DFT results

Q: What does RPBE give for niobium(III) nitride in Fm3̄m (stretched along [110], otherwise unconstrained) (remark: in r2SCAN the structure is unstable, or nearly so, even before it's strained)?
A: The true stress in tension at 10% strain is 10.2 GPa.

Task: estimate the LAK on r2SCAN geometries result for an H atom (neighbours Zn at 1.67 Å (which has 3 O), Zn at 1.68 Å (3 O); nearest O at 2.61 and 2.72 Å) at interstitial H (charge -1; as H on metal; nearest metals Zn at 1.7 Å, Zn at 1.7 Å, In at 2.6 Å, Ga at 3.3 Å and Zn at 3.3 Å) in a-InGaZnO₄ (remark: such values missed their lab check, which had only other elements; a learned potential made the glass; usually not the lowest form at this charge).
Answer: ²H NMR quadrupolar coupling parameter C_Q 0.071 MHz and η_Q 0.23

Q: What does r²SCAN give for fluorine at an interstitial site in zinc-blende gallium monoarsenide in F4̄3m (charge state -1)?
A: The onsite force constant Φ_ii of the fluorine atom along any direction is 3.4 eV/Å².

Q: What does HSE06 at r2SCAN's lattice give for F on C's site next to Ti on Si's site in 4H-SiC in P63mc (4H polytype, charge -1, C1 symmetry, atom: the defect's F, with 1 Si and 1 Ti as neighbours)?
A: The highest single-atom vibrational wavenumber with all other atoms frozen is 754 cm^-1.

Q: What does r²SCAN give for a Ga atom (neighbours O at 1.81, 1.83 and 1.84 Å; nearest metal In at 2.81 Å; 2.96 Å from the defect) at an O vacancy holding one H (charge 0; as H on metal; the missing O was bonded to 3 In and 1 Ga; nearest metals Ga at 1.8 Å, In at 2.2 Å, In at 2.4 Å, In at 2.8 Å and Ga at 3.0 Å) in amorphous In-Ga oxide (In:Ga = 1:2) (remark: not checked against measurements; a learned potential made the glass; this method's Ga and In couplings were 30 to 70% too small in two measured radicals; the isotropic part lacks core polarization; this form is never the stable one in HSE06)?
A: The isotropic component of the ⁶⁹Ga hyperfine coupling tensor is 953 MHz, the smallest-magnitude principal value of the ⁶⁹Ga hyperfine tensor is 894 MHz, the ⁶⁹Ga hyperfine tensor eigenvalue of second-largest magnitude is 896 MHz and the largest-magnitude principal value of the ⁶⁹Ga hyperfine tensor is 1069 MHz.

Q: What does RPBE//rev-vdW-DF2 give for decomposition of adsorbed CHCHC(CHC)CHC to adsorbed CCHCCHC and adsorbed C₂H₂ on the Ni(111) surface (remark: not checked against measurements)?
A: The reaction energy E_rxn, non-interacting separate adsorbates is -0.09 eV.

Task: estimate the RPBE//rev-vdW-DF2 result for the reaction CH3C(CH2)NCHC* → CH2C(CH2)NCHC* + H* on Si-terminated NiSi2(111).
Answer: activation energy from the adsorbed reactant 0.83 eV

Q: What does LAK on r2SCAN geometries give for an O atom (bonded to 4 In; 3.11 Å from the defect) at interstitial H (charge -1; as a hydroxyl; nearest metals Zn at 2.4 Å, Zn at 2.5 Å, In at 2.6 Å, In at 2.6 Å and In at 2.8 Å) in a-InZnO (In:Zn = 1:2) (remark: such values missed their lab check; a learned potential made the glass; it may ionize in a larger cell; metals trap two of the electrons, and in HSE06 such forms are almost never as stable as charge +1; includes a lasting rearrangement of the glass)?
A: The ¹⁷O QCC (C_Q) is 3.86 MHz.

Q: What does r2SCAN+rVV10 give for a single Ir adatom at an A step (with a square microfacet), with Al in every second site of its edge, of Ir(111) (remark: this method missed its lab check on metal adatoms; the adatom is metastable, as it's lower once it enters or rearranges the surface; the added element's arrangement is assumed)?
A: The adatom binding energy at the foot of the step, relative to the free atom (negative if bound) is -7.165 eV.

Task: estimate the r²SCAN result for an indium substitutional in elemental rhodium in Fm3̄m.
Answer: Ω_rel (supercell size: 216 sites) 5.6 Å^3, nearest defect atom–Rh distance 2.74 angstrom and Bader charge of the In defect atom 0.82 e

Task: estimate the RPBE + harmonic transition-state theory result for diffusion of interstitial boron in cobalt metal in P6₃/mmc (FM order, maximum over all directions, reached in the (001) plane, B₂H₆/H₂ atmosphere with 1 bar of each gas, extrapolated from the dilute limit with compound formation suppressed) (remark: this method missed its lab check on diffusivities).
Answer: log10 permeability in atoms/(m·s) at 100 °C 8.9

Task: estimate the r2SCAN+rVV10//rev-vdW-DF2 result for the (101) titanium disilicide surface in Fddd (axes: 4.8 × 8.3 × 8.5 Å) (remark: not checked against measurements).
Answer: surface energy σ 2.15 J m-2

Task: estimate the scalar-relativistic r2SCAN result for a single gas-phase pair of neutral S and K atoms (S → K (at rest), vs. E_lab, classical scattering on the repulsive part of V(r), lowest state found) (remark: not checked against measurements).
Answer: elastic stopping cross section at 182 eV 306 eV Å², elastic stopping cross section at 546 eV 530 eV Å², elastic stopping cross section at 1820 eV 765 eV Å² and elastic stopping cross section at 5460 eV 992 eV Å²

Task: estimate the r2SCAN with HSE06 band edges result for tantalum at an interstitial site in zinc-blende boron monophosphide in F4̄3m (remark: a lower state may be missing; spin-orbit coupling matters here, and is left out; less sure for a partly filled d or f shell).
Answer: E(+1/0) - E_VBM 1.22 eV, E_CBM - E(+1/0) 0.74 eV, E(0/-1) - E_VBM 1.58 eV and E_CBM - E(0/-1) 0.38 eV

Q: What does PBEsol ΔSCF on r2SCAN+rVV10 geometries give for a C atom (bonded to 3 C and Ru; one of 3 alike) of intact adsorbed (2,4-dimethylpentadienyl)(ethylcyclopentadienyl)ruthenium on adsorbate-free W(110) (adsorbed at a surface density of 0.88 × 10¹⁴ per cm²) (remark: its lab check passed, but had no case like this; partly dissociated, with a bond stretched by over 18%)?
A: The binding energy of the C 1s photoemission line (zero at the Fermi level, calibrated using one measured line) is 285.09 eV.

Task: estimate the r²SCAN result for a near-interface carbon interstitial in SiO₂/4H-SiC(112̄0) (0.9 Å into the 4H-SiC from interface 1, bonded to 1 C + 2 Si at charge +2, bonded to 1 C + 3 Si at charge -2, Fermi level at the VBM of 4H-SiC, against graphite) (remark: one site in one model; a lower state of another sort isn't counted; the defect moves or rebonds away from this site; not checked against measurements).
Answer: formation energy of the defect with charge q = 0 3.22 eV

Task: estimate the CCSD(T)//ωB97X-D3(BJ) result for gaseous InH3(NMe3) (name: trihydrido(trimethylamine)indium) (remark: not checked against measurements).
Answer: IP_vert 9.49 eV and adiabatic ionisation potential (AIP) for forming the cation as weakly bound fragments 8.54 eV

Task: estimate the one-shot HSE06 on r2SCAN+rVV10 orbitals and geometries result for a free-standing (011) slab of polar orthorhombic (Pca21) Hf₀.₅Zr₀.₅O₂ with 8 cation layers (polarization along the c axis, alternating Hf/Zr layers, coverage of 3 H₂O per 37 Å² on each surface) (remark: this method missed its lab check; sensitive to the arrangement of H; the k-mesh can miss a band edge).
Answer: bulk-referenced IP on the positive side of the polarization 6.27 eV and bulk-based ionization potential (IP) of the negative polar face 8.57 eV

Q: What does r2SCAN+rVV10 give for one Cl2 molecule in low-density amorphous SiO₂ (most stable site in a single supercell, center 3.26 Å from the nearest unperturbed host atom, shortest guest–host distance d(Cl–O) = 2.95 Å, static) (remark: the glass is a bond-switching model)?
A: The net charge of the molecule from Bader analysis is 0.00 e, the molecular bond distance d_mol is 1.986 angstrom, the max. glass-atom displacement is 0.04 angstrom and the deformation energy of the glass is 0.01 eV.

Q: What does RPBE-D3//r2SCAN+rVV10 give for H₂S adsorbed on AlN(101̄0) with one NH₂ on each top Al and one H on each top N (molecularly adsorbed at 1.08 per nm²) (remark: not checked against measurements; at best metastable, as a reacted form is lower in r2SCAN+rVV10)?
A: The adsorption energy E_ads (negative = exothermic) is -0.37 eV.

Q: What does optB88-vdW on rev-vdW-DF2 geometries give for an ordered monolayer of the thiol C12H26S (R-SH → RS* + H*, R = dodecyl, H* on a surface anion) on bare (101̄0) surface of GaN (surface density 4.06 molecules per nm², 2 in each cell) (remark: this kind of calculation missed its lab check; such changes were mostly too negative)?
A: The ΔWF upon coating (vacuum-level offset, band bending not included) is -0.86 eV.

Q: What does optB88-vdW//rev-vdW-DF2 give for the splitting of the BN adsorbate into boron and nitrogen adatoms on the silicon-terminated (011) face of PtSi (unit-cell edges b < a < c) (remark: not checked against measurements; the surface itself rearranges)?
A: The reaction energy E_rxn, non-interacting separate adsorbates is 2.31 eV.

Q: What does HISS give for H interstitial in 2:1:1 (In:Ga:Zn) amorphous In-Ga-Zn oxide (averaged over sites, E_F = CBM, ½H₂ reference) (remark: a learned potential made the glass; not checked against measurements; some of its traps are shallow in r2SCAN, and may ionise in a larger cell)?
A: The formation energy at charge -1 is 0.55 eV.

Task: estimate the PBE0-D3(BJ)//ωB97X-D3(BJ) result for gaseous Bi(SH)3 (name: tris(sulfanyl)bismuth) (remark: not checked against measurements).
Answer: IP_vert 8.86 eV, adiabatic ionization energy 8.38 eV, vertical electron affinity (VEA) 0.82 eV, EA_adiab 1.50 eV and VDE of the anion 2.82 eV

Task: estimate the r²SCAN result for polar orthorhombic ZrO₂ (space group Pca2₁) ((011) film, -1% epitaxial strain) (remark: not checked against measurements).
Answer: unit-cell dimension a 5.233 angstrom, b lattice parameter 5.073 angstrom and c-axis length 5.090 angstrom

Task: estimate the harmonic transition-state theory on r2SCAN+rVV10//rev-vdW-DF2 result for formation of cyclo[CH₂CH₂CH₂CH₂CH₂CH]* and H* from cyclo[CH₂CH₂CH₂CH₂CH₂CH₂]* on the Mo(321) facet (remark: the same calculation in rev-vdW-DF2 missed its lab check on barriers).
Answer: log10(k_f/s⁻¹) at 200 °C 8.6, log10(k_f/s⁻¹) at 300 °C 9.3, log10(k_f/s⁻¹) at 400 °C 9.9, log10 k_b (s⁻¹ per site, unit coverages) at 300 °C 0.4 and log10 of the reactive uptake coefficient per gas-surface collision at T = 300 °C 0.0

Q: What does RPBE ΔSCF on r2SCAN+rVV10 geometries give for a Ga atom (bonded to 3 C, and to 3 Ru of the surface) of intact adsorbed GaEt3 on adsorbate-free Ru(0001) (adsorbed at a surface density of 0.99 × 10¹⁴ per cm²) (remark: its lab check passed, but had no case like this; its calibration, in a metal, may not carry over; at best metastable, as a reacted form is lower)?
A: The binding energy of the Ga 2p3/2 photoemission line (zero at the Fermi level, calibrated using one measured line) is 1115.97 eV.

Q: What does harmonic transition-state theory on rev-vdW-DF2 give for the reaction Ni(CH3CH(CH2)CH3)(tmeda)Cl* + H* → Ni(tmeda)Cl* + CH3CH(CH3)CH3* on Al/Ni-terminated NiAl(110) (tmeda: tetramethylethylenediamine) (remark: this method missed its lab check on barriers; further bonds break past the saddle)?
A: The log10 of the forward rate constant in s⁻¹ at 200 °C, per site at unit coverages is 4.6, the log10 of the forward rate constant in s⁻¹ at 300 °C, per site at unit coverages is 6.2, the log10 of the forward rate constant in s⁻¹ at 400 °C, per site at unit coverages is 7.3 and the log10 k_b (s⁻¹ per site, unit coverages) at 300 °C is -7.9.

Task: estimate the ωB97M(2)//PBE0-D3(BJ) result for the gas-phase reaction Ag(nacnac) → Ag + nacnac (nacnac: N,N'-dimethyl-2,4-pentanediiminato) (remark: not checked against measurements).
Answer: DH_298 (bond dissociation enthalpy) 227.2 kJ/mol

Task: estimate the r2SCAN-D4//PBE0-D3(BJ) result for the gas-phase reaction MoOBr3 + H2 → Mo(O)HBr2 + HBr (remark: not checked against measurements).
Answer: reaction enthalpy at 298 K 103.2 kJ/mol

Q: What does r2SCAN on r2SCAN+rVV10 geometries give for a surface O atom (bonded to 2 Al; 1.2 Å below the surface's top heavy atom; one of 4 alike) of bare non-crystalline Al₂O₃ (remark: one small patch, and a learned potential made the glass)?
A: The Bader charge on O in the ground state is -1.62 e, the Bader charge of O with the core hole (hole charge included) is -0.88 e and the full span of initial-state O 1s XPS shifts within the set of like atoms (highest − lowest) is 0.75 eV.

Task: estimate the ωB97X-D3(BJ) result for gaseous TeO2F2 (name: difluorodioxotellurium).
Answer: stockholder (Hirshfeld) charge on Te 0.98 e, Hirshfeld atomic charge of each O -0.33 e and Hirshfeld atomic charge of each F -0.15 e